Calculated properties

When adsorbed atomic Se on the (111) surface of Cu in Fm-3m (unreconstructed, with the A step (close-packed, with a square microfacet), on the vicinal (557) surface with terraces 12.4 Å wide, one Se per 7.6 Å of step, with Se at the step, bonded to 2 Cu of the step's edge) is calculated with PBEsol, the Δz above the unrelaxed step-edge atoms is 1.46 Å, the Δx from the unrelaxed step edge (+x towards the lower terrace) is 0.84 Å and the nearest Se–Cu separation is 2.23 Å.